Simulation summary

orthorhombic ZnIn<sub>2</sub>GaSn<sub>2</sub> (Ibam, orthorhombic); r2SCAN; 5p-projected electron count per Sn site in the occupied bands 2.8; Sn 5p-band center vs. E<sub>F</sub> (occupied states) -3.26 eV
orthorhombic V<sub>2</sub>MnAl (Immm, orthorhombic); r2SCAN; 3d-projected electron count per V site in the occupied bands 4.0; V 3d-band center vs. E<sub>F</sub> (occupied states) -1.31 eV; 3d-projected electron count per Mn site in the occupied bands 5.8; Mn 3d-band center vs. E<sub>F</sub> (occupied states) -2.17 eV; 3p-projected electron count per Al site in the occupied bands 2.6; Al 3p-band center vs. E<sub>F</sub> (occupied states) -2.84 eV
trigonal FrNaAg<sub>2</sub>Po<sub>2</sub> (P-3m1, trigonal); r2SCAN+rVV10; 4d-projected electron count per Ag site in the occupied bands 9.9; mean energy of the filled silver 4d states measured from the valence band edge -4.23 eV; 6p-projected electron count per Po site in the occupied bands 5.0; mean energy of the filled polonium 6p states measured from the valence band edge -2.16 eV
Ba2YSnO6 (Fm-3m); r2SCAN; 5p-projected electron count per Ba site in the occupied bands 5.9; Ba 5p-band center vs. E<sub>F</sub> (occupied states) -10.68 eV; 4d-projected electron count per Y site in the occupied bands 1.4; Y 4d-band center vs. E<sub>F</sub> (occupied states) -2.06 eV; 5s-projected electron count per Sn site in the occupied bands 0.6; Sn 5s-band center vs. E<sub>F</sub> (occupied states) -5.57 eV
triclinic C<sub>5</sub>H<sub>7</sub>N<sub>5</sub>O<sub>6</sub> (P-1, triclinic); r2SCAN+rVV10; 2p-projected electron count per N site in the occupied bands 3.3; mean energy of the filled nitrogen 2p states measured from the valence band edge -6.50 eV
rhombohedral BaHfS<sub>3</sub> (R-3c, rhombohedral); r2SCAN; 5p-projected electron count per Ba site in the occupied bands 6.0; mean energy of the filled barium 5p states measured from the valence band edge -12.18 eV; 5d-projected electron count per Hf site in the occupied bands 2.7; 3p-projected electron count per S site in the occupied bands 4.9; mean energy of the filled sulfur 3p states measured from the valence band edge -2.05 eV
monoclinic TaVFe<sub>2</sub>Sb<sub>2</sub> (Pm, monoclinic); r2SCAN; 5s-projected electron count per Sb site in the occupied bands 1.5; mean energy of the filled antimony 5s states measured from the valence band edge -10.53 eV; 5p-projected electron count per Sb site in the occupied bands 3.6; mean energy of the filled antimony 5p states measured from the valence band edge -4.09 eV
monoclinic TeSO<sub>4</sub> (Cc, monoclinic); r2SCAN; 2p-projected electron count per O site in the occupied bands 4.8; mean energy of the filled oxygen 2p states measured from the valence band edge -3.68 eV
monoclinic Ca<sub>3</sub>InN<sub>3</sub> (P2<sub>1</sub>/c, monoclinic); r2SCAN; 5s-projected electron count per In site in the occupied bands 0.9; mean energy of the filled indium 5s states measured from the valence band edge -5.78 eV; 5p-projected electron count per In site in the occupied bands 1.4; mean energy of the filled indium 5p states measured from the valence band edge -3.43 eV; 2p-projected electron count per N site in the occupied bands 4.6; mean energy of the filled nitrogen 2p states measured from the valence band edge -1.19 eV
rhombohedral RbIn<sub>2</sub>AcCl<sub>6</sub> (R3, rhombohedral); r2SCAN+rVV10; 5f-projected electron count per Ac site in the occupied bands 0.4; mean energy of the filled actinium 5f states measured from the valence band edge -2.51 eV; 3p-projected electron count per Cl site in the occupied bands 5.5; mean energy of the filled chlorine 3p states measured from the valence band edge -2.49 eV
LiTaO3 (P4/mbm); r2SCAN; 5d-projected electron count per Ta site in the occupied bands 2.3; mean energy of the filled tantalum 5d states measured from the valence band edge -3.90 eV; 2p-projected electron count per O site in the occupied bands 5.0; mean energy of the filled oxygen 2p states measured from the valence band edge -2.41 eV
cubic NbVMn<sub>4</sub> (F-43m, cubic); r2SCAN; 4d-projected electron count per Nb site in the occupied bands 4.5; Nb 4d-band center vs. E<sub>F</sub> (occupied states) -2.21 eV; 3d-projected electron count per V site in the occupied bands 3.8; V 3d-band center vs. E<sub>F</sub> (occupied states) -1.65 eV; 3d-projected electron count per Mn site in the occupied bands 5.8; Mn 3d-band center vs. E<sub>F</sub> (occupied states) -2.46 eV
orthorhombic CuAgSn (Immm, orthorhombic); r2SCAN; 3d-projected electron count per Cu site in the occupied bands 9.8; Cu 3d-band center vs. E<sub>F</sub> (occupied states) -3.08 eV; 4d-projected electron count per Ag site in the occupied bands 9.8; Ag 4d-band center vs. E<sub>F</sub> (occupied states) -5.09 eV; 5s-projected electron count per Sn site in the occupied bands 1.6; Sn 5s-band center vs. E<sub>F</sub> (occupied states) -7.06 eV
cubic HfCrCo<sub>4</sub> (F-43m, cubic); r2SCAN; 5d-projected electron count per Hf site in the occupied bands 3.3; Hf 5d-band center vs. E<sub>F</sub> (occupied states) -2.67 eV; 3d-projected electron count per Cr site in the occupied bands 5.1; Cr 3d-band center vs. E<sub>F</sub> (occupied states) -1.60 eV; 3d-projected electron count per Co site in the occupied bands 7.7; Co 3d-band center vs. E<sub>F</sub> (occupied states) -2.74 eV
hexagonal Mg<sub>3</sub>Pt (P6<sub>3</sub>cm, hexagonal); r2SCAN; 5d-projected electron count per Pt site in the occupied bands 9.5; Pt 5d-band center vs. E<sub>F</sub> (occupied states) -3.43 eV
tetragonal Ba<sub>2</sub>CuRuO<sub>6</sub> (I4/mmm, tetragonal); r2SCAN+U; 2p-projected electron count per O site in the occupied bands 5.1; O 2p-band center vs. E<sub>F</sub> (occupied states) -2.73 eV
trigonal Rb<sub>3</sub>CaSn<sub>2</sub>Br<sub>9</sub> (P-3m1, trigonal); r2SCAN+rVV10; 4p-projected electron count per Rb site in the occupied bands 6.0; mean energy of the filled rubidium 4p states measured from the valence band edge -11.44 eV; 5s-projected electron count per Sn site in the occupied bands 1.9; mean energy of the filled tin 5s states measured from the valence band edge -5.45 eV; 5p-projected electron count per Sn site in the occupied bands 1.5; 4p-projected electron count per Br site in the occupied bands 5.6
monoclinic C<sub>4</sub>H<sub>7</sub>O<sub>2</sub>N (P2<sub>1</sub>, monoclinic); r2SCAN+rVV10; 2p-projected electron count per C site in the occupied bands 2.6; mean energy of the filled carbon 2p states measured from the valence band edge -4.67 eV; 1s-projected electron count per H site in the occupied bands 0.6; mean energy of the filled hydrogen 1s states measured from the valence band edge -5.45 eV; 2p-projected electron count per O site in the occupied bands 4.7; mean energy of the filled oxygen 2p states measured from the valence band edge -2.39 eV
SrCu2SbAs (P4/nmm); r2SCAN; 3d-projected electron count per Cu site in the occupied bands 9.8; Cu 3d-band center vs. E<sub>F</sub> (occupied states) -3.16 eV; 5s-projected electron count per Sb site in the occupied bands 1.7; Sb 5s-band center vs. E<sub>F</sub> (occupied states) -9.73 eV; 5p-projected electron count per Sb site in the occupied bands 4.4; Sb 5p-band center vs. E<sub>F</sub> (occupied states) -2.95 eV
monoclinic C<sub>12</sub>H<sub>18</sub>N<sub>4</sub>Se<sub>2</sub> (C2/c, monoclinic); r2SCAN+rVV10; 4p-projected electron count per Se site in the occupied bands 4.5; mean energy of the filled selenium 4p states measured from the valence band edge -1.51 eV
monoclinic La<sub>2</sub>CdIrO<sub>6</sub> (P2<sub>1</sub>/c, monoclinic); r2SCAN; 5d-projected electron count per Ir site in the occupied bands 6.7; mean energy of the filled iridium 5d states measured from the valence band edge -3.35 eV; 2p-projected electron count per O site in the occupied bands 4.9; mean energy of the filled oxygen 2p states measured from the valence band edge -3.65 eV
orthorhombic La<sub>3</sub>SiN<sub>4</sub>F (Pnma, orthorhombic); r2SCAN; 2p-projected electron count per N site in the occupied bands 4.1; mean energy of the filled nitrogen 2p states measured from the valence band edge -1.86 eV; 2p-projected electron count per F site in the occupied bands 5.5; mean energy of the filled fluorine 2p states measured from the valence band edge -6.07 eV
triclinic CdIn<sub>2</sub>Te<sub>3</sub>Se (P1, triclinic); r2SCAN+rVV10; 4d-projected electron count per Cd site in the occupied bands 10; mean energy of the filled cadmium 4d states measured from the valence band edge -8.26 eV; 5s-projected electron count per In site in the occupied bands 1.1; mean energy of the filled indium 5s states measured from the valence band edge -5.86 eV; 5p-projected electron count per In site in the occupied bands 1.7; 5s-projected electron count per Te site in the occupied bands 1.8
AgScPaS4 (Imma); r2SCAN; 4d-projected electron count per Ag site in the occupied bands 9.8; mean energy of the filled silver 4d states measured from the valence band edge -4.24 eV; 3d-projected electron count per Sc site in the occupied bands 1.6; 6d-projected electron count per Pa site in the occupied bands 2.3; 5f-projected electron count per Pa site in the occupied bands 1.8; mean energy of the filled protactinium 5f states measured from the valence band edge -1.27 eV
tetragonal YFeBC (P4/nmm, tetragonal); r2SCAN; 4d-projected electron count per Y site in the occupied bands 1.9; 3d-projected electron count per Fe site in the occupied bands 6.7; Fe 3d-band center vs. E<sub>F</sub> (occupied states) -2.43 eV; 2p-projected electron count per B site in the occupied bands 2.6; B 2p-band center vs. E<sub>F</sub> (occupied states) -4.18 eV; 2p-projected electron count per C site in the occupied bands 3.3
monoclinic La<sub>2</sub>Pt<sub>6</sub>As (C2/m, monoclinic); r2SCAN; 4s-projected electron count per As site in the occupied bands 1.5; As 4s-band center vs. E<sub>F</sub> (occupied states) -12.38 eV; 4p-projected electron count per As site in the occupied bands 3.4; As 4p-band center vs. E<sub>F</sub> (occupied states) -5.11 eV
cubic MgIn<sub>5</sub>S<sub>8</sub> (F-43m, cubic); r2SCAN; 5s-projected electron count per In site in the occupied bands 1.0; In 5s-band center vs. E<sub>F</sub> (occupied states) -7.68 eV; 5p-projected electron count per In site in the occupied bands 1.5; 3p-projected electron count per S site in the occupied bands 4.7; S 3p-band center vs. E<sub>F</sub> (occupied states) -4.50 eV
TiTaNiPt (P4mm); r2SCAN; 3d-projected electron count per Ti site in the occupied bands 2.9; Ti 3d-band center vs. E<sub>F</sub> (occupied states) -1.96 eV; 5d-projected electron count per Ta site in the occupied bands 4.0; Ta 5d-band center vs. E<sub>F</sub> (occupied states) -2.33 eV; 3d-projected electron count per Ni site in the occupied bands 8.8; Ni 3d-band center vs. E<sub>F</sub> (occupied states) -1.98 eV
triclinic WSe<sub>4</sub>Cl (P-1, triclinic); r2SCAN+rVV10; 5d-projected electron count per W site in the occupied bands 4.9; 4p-projected electron count per Se site in the occupied bands 4.0; mean energy of the filled selenium 4p states measured from the valence band edge -3.28 eV; 3p-projected electron count per Cl site in the occupied bands 5.5; mean energy of the filled chlorine 3p states measured from the valence band edge -2.01 eV
hexagonal Sc<sub>10</sub>RuAl<sub>3</sub> (P6<sub>3</sub>/mmc, hexagonal); r2SCAN; 3d-projected electron count per Sc site in the occupied bands 1.8; Sc 3d-band center vs. E<sub>F</sub> (occupied states) -1.23 eV; 4d-projected electron count per Ru site in the occupied bands 7.6; Ru 4d-band center vs. E<sub>F</sub> (occupied states) -2.50 eV; 3p-projected electron count per Al site in the occupied bands 2.7; Al 3p-band center vs. E<sub>F</sub> (occupied states) -2.13 eV
tetragonal Ag<sub>6</sub>GaSb (P4/mmm, tetragonal); r2SCAN; 4d-projected electron count per Ag site in the occupied bands 9.8; Ag 4d-band center vs. E<sub>F</sub> (occupied states) -4.96 eV; 4s-projected electron count per Ga site in the occupied bands 1.5; Ga 4s-band center vs. E<sub>F</sub> (occupied states) -6.32 eV; 4p-projected electron count per Ga site in the occupied bands 2.5; Ga 4p-band center vs. E<sub>F</sub> (occupied states) -3.32 eV
monoclinic K<sub>3</sub>Ca<sub>2</sub>PuO<sub>6</sub> (C2/m, monoclinic); r2SCAN+U; 2p-projected electron count per O site in the occupied bands 5.1; mean energy of the filled oxygen 2p states measured from the valence band edge -1.79 eV